Computed values

Q: What does r2SCAN give for Ba4P2O (Cmce) (+0.5% biaxial strain parallel to (001))?
A: The lattice parameter along the a axis is 7.206 Å, the lattice parameter b is 16.71 Å, the unit cell dimension c is 7.454 Å, the ρ is 4.641 g/cc, the average nearest-neighbor distance is 2.885 Å and the shortest O–neighbor distance in the first coordination shell is 2.608 Å.

Task: estimate the HSE06 result for TeS3 (R-3c).
Answer: average DOS within approximately ±0.2 eV of the Fermi level 0.348 states/eV per atom